First-principles data

Ag₈SbAsP (space group C2) by MVS => electronic density of states near the Fermi level (within about 0.4 eV) 0.211 states/eV per atom
Ti2CoCu3Al2 (space group Pm), neutral Co-on-Cu antisite (next to 3 Al, 2 Co, 2 Cu and 2 Ti), 32-atom cell by DFT-r2SCAN => electronic density of states near the Fermi level (within about 0.4 eV) 0.661 states/eV per atom
LaGa₆Al (space group P4/mmm), Hg_{Ga} center (next to 2 Al and 3 Ga), site fraction 1/24 by DFT-r2SCAN => electronic density of states near the Fermi level (within about 0.4 eV) 0.326 states/eV per atom
Ru₃Rh₂CoAl₆ (space group C2/m), Ag_{Ru} center (site 1 of 2), site fraction 1/6 by SOGGA => electronic density of states near the Fermi level (within about 0.4 eV) 0.276 states/eV per atom
BaZnIn (space group C2/m) by DFT-PBEsol => electronic density of states near the Fermi level (within about 0.4 eV) 0.673 states/eV per atom
YZr₃Al₈ (space group P3m1), Na_{Zr} center (next to 12 Al, 3 Y and 1 Zr), site fraction 1/9 by DFT-r2SCAN => electronic density of states near the Fermi level (within about 0.4 eV) 0.342 states/eV per atom
Mg2RhAu4 (space group I4/mmm) by DFT-r2SCAN => electronic density of states near the Fermi level (within about 0.4 eV) 0.365 states/eV per atom
ScHfZr₆ (space group P-6m2), Zrᵢ× center, cell size N_atoms = 24 by DFT-HSE06 => electronic density of states near the Fermi level (within about 0.4 eV) 0.749 states/eV per atom
Ti₂Ru₃RhAl₂ (space group Pmm2), V_{Rh}× center, cell size N_atoms = 32 by BLYP => electronic density of states near the Fermi level (within about 0.4 eV) 0.367 states/eV per atom
TaWSSe3 (space group P-6m2), Bi substituting for Ta, 1 in 6 by DFT (LDA) => electronic density of states near the Fermi level (within about 0.4 eV) 0.326 states/eV per atom
HfCoNi₄ (space group F-43m) by DFT-r2SCAN => electronic density of states near the Fermi level (within about 0.4 eV) 0.804 states/eV per atom, spin polarisation near the Fermi level -39.61 %, maximum atom-resolved spin moment 1.769 Bohr magnetons
Ta₄Nb₂C₃ (space group P31m), Nᵢ× center, cell size N_atoms = 27 by DFT-PBEsol => electronic density of states near the Fermi level (within about 0.4 eV) 0.339 states/eV per atom
MgZr2Mo (space group P4/mmm), neutral H interstitial, 32-atom cell by vdW-DF2 => electronic density of states near the Fermi level (within about 0.4 eV) 0.899 states/eV per atom
BaAg₂BiAs (space group P4/nmm) by HSE03 => electronic density of states near the Fermi level (within about 0.4 eV) 0.225 states/eV per atom
MnPt₂Zn₈ (space group Immm) by SOGGA (remark: not the ground state) => electronic density of states near the Fermi level (within about 0.4 eV) 0.388 states/eV per atom, spin polarisation near the Fermi level -20.54 %, maximum atom-resolved spin moment 3.157 Bohr magnetons
Sc5AsTe5 (space group C2/m) by TASK => electronic density of states near the Fermi level (within about 0.4 eV) 0.375 states/eV per atom
AgCu₅ (space group Cmmm), Au_{Cu} center (site 2 of 3), site fraction 1/30 by DFT-r2SCAN => electronic density of states near the Fermi level (within about 0.4 eV) 0.281 states/eV per atom
Sr₃Pd₄Sb₄ (space group Immm), V_{Pd}× center (3-fold site), cell size N_atoms = 33 by DFT-HSE06 => electronic density of states near the Fermi level (within about 0.4 eV) 0.393 states/eV per atom
SrMg3Ag2 (space group P6/mmm), neutral N interstitial, 36-atom cell by DFT-PBEsol => electronic density of states near the Fermi level (within about 0.4 eV) 0.471 states/eV per atom
MgY₃Ag₄ (space group P4/mmm), V_{Mg}× center, cell size N_atoms = 32 by r2SCAN+SOC => electronic density of states near the Fermi level (within about 0.4 eV) 0.695 states/eV per atom
Zr₂PtPdAl₂ (space group Amm2) by DFT-PBEsol => electronic density of states near the Fermi level (within about 0.4 eV) 0.573 states/eV per atom
Cu3AsS4 (space group I-42m) by WC => electronic density of states near the Fermi level (within about 0.4 eV) 0.207 states/eV per atom
ordered IrGa₀.₂Al₀.₈ (space group P4/mmm) by DFT-HSE06 => electronic density of states near the Fermi level (within about 0.4 eV) 0.240 states/eV per atom
Sc₈C₃O (space group R-3m), Zr_{Sc} center (next to 3 C), site fraction 1/16 by vdW-DF => electronic density of states near the Fermi level (within about 0.4 eV) 0.697 states/eV per atom
LiFePb₂O₆ (space group R3), V_{Li}× center, cell size N_atoms = 40 by DFT-PBEsol => electronic density of states near the Fermi level (within about 0.4 eV) 0.302 states/eV per atom, spin polarisation near the Fermi level -67.16 %, net magnetic moment of the simulation cell (spin only) 5.913 Bohr magnetons, maximum atom-resolved spin moment 1.480 Bohr magnetons
TiWPt2Si4 (space group P4/mmm), neutral Ti-on-Pt antisite (next to 2 Pt, 8 Si and 4 W), 32-atom cell by r2SCAN+SOC => electronic density of states near the Fermi level (within about 0.4 eV) 0.512 states/eV per atom
V₄C₃ (space group Cmmm), Vac_{V}× center (4-fold site), cell size N_atoms = 28 by TM => electronic density of states near the Fermi level (within about 0.4 eV) 0.584 states/eV per atom
Hf2TaS5Te (space group P3m1) by r2SCAN+D3(BJ) => electronic density of states near the Fermi level (within about 0.4 eV) 0.324 states/eV per atom
Au₃In₄ (space group I-43d), Au_{In}× center, cell size N_atoms = 28 by rMS-RPBEl (remark: doubtful) => electronic density of states near the Fermi level (within about 0.4 eV) 0.290 states/eV per atom
PdNiSb₄ (space group P2₁/c) by DFT-PBEsol => electronic density of states near the Fermi level (within about 0.4 eV) 0.399 states/eV per atom
TiNb2WAl12 (space group Cmm2), neutral Nb vacancy (site 1 of 2), 48-atom cell by DFT-PBEsol => electronic density of states near the Fermi level (within about 0.4 eV) 0.268 states/eV per atom
AgCu₂O₄ (space group C2/c), Cd_{Cu} center, site fraction 1/8 by r2SCAN+SOC => electronic density of states near the Fermi level (within about 0.4 eV) 0.355 states/eV per atom